Computed values

- Ge15Si in P3m1, +1.2% biaxial strain in the (0001) plane: Tersoff (force field) E_strain 3.556 meV atom⁻¹, ⟨σ_∥⟩ (tension positive) 2.109 GPa
- GaAl5N6 in P31m, -1% biaxial strain in the (11-20) plane: PBE E_strain 2.763 meV atom⁻¹, ⟨σ_∥⟩ (tension positive) -4.003 GPa
- spinel Co2S4Zn, (110)-plane biaxial strain: +1.2%: PET-OMAD-S (machine-learned potential) E_strain 2.686 meV atom⁻¹, ⟨σ_∥⟩ (tension positive) 2.324 GPa
- As2BiO10Sb in P-1, no. 2, (100)-plane biaxial strain: +2%: MACE-MPA-0 (machine-learned potential) E_strain 4.462 meV atom⁻¹, ⟨σ_∥⟩ (tension positive) 2.362 GPa
- MoO6W in Amm2, no. 38, (001)-plane biaxial strain: +0.8%: LDA (remark: doubtful: it includes the strain energy of another functional's geometry) E_strain 3.364 meV atom⁻¹
- rocksalt FLi, -0.5% [001] uniaxial strain: r2SCAN E_strain 0.021 meV atom⁻¹, uniaxial stress (tension positive) -0.630 GPa
- α-N4Si3, (0001)-plane biaxial strain: -0.8%: MACE-MPA-0 (machine-learned potential) E_strain 1.891 meV atom⁻¹, ⟨σ_∥⟩ (tension positive) -3.683 GPa
- alpha-AlNaO2 in R-3m, no. 166, (0001) biaxial strain, ε_∥ = +2.4%, ε_⊥ = 0: PBE E_strain 12.95 meV atom⁻¹, ⟨σ_∥⟩ (tension positive) 8.696 GPa